DFT results

orthorhombic SnBe2F8 (#55) by DFT (r2SCAN) -> mean voltage with Li down to 1.5 V 3.13 V, capacity for Li down to 1.5 V 371 mAh/g, change of volume with Li down to 1.5 V 37 %
olivine-type cobalt(III) phosphate by r²SCAN+U -> mean voltage with Li down to 1.5 V 3.19 V, capacity for Li down to 1.5 V 522 mAh/g, change of volume with Li down to 1.5 V 31 %, share of the capacity that fully reducing Co could supply 100 %
triclinic Co8AsP7O28 (#1) by r²SCAN+U -> mean voltage with Li down to 1.5 V 2.81 V, capacity for Li down to 1.5 V 465 mAh/g, change of volume with Li down to 1.5 V 35 %, share of the capacity that fully reducing Co could supply 76 %
triclinic CaBiPO4Cl2 (#2) by r²SCAN+rVV10 -> mean voltage with Li down to 1.5 V 2.65 V, capacity for Li down to 1.5 V 194 mAh/g, change of volume with Li down to 1.5 V 11 %, share of the capacity that fully reducing Bi could supply 100 %